| Formula | Method | Remark | Reaction energy ΔE for host + Ti(s) → Ti-substituted host + Al(s) [eV] | Solute segregation energy (zero at the corresponding site 4.1 Å deep, negative where this site is more stable) [eV] |
|---|---|---|---|---|
| titanium replacing one aluminum atom in the outermost layer of the (110) surface of CoAl terminated by aluminum and cobalt | rev-vdW-DF2 | this method missed its lab check on pure metals | 0.05 | 0.12 |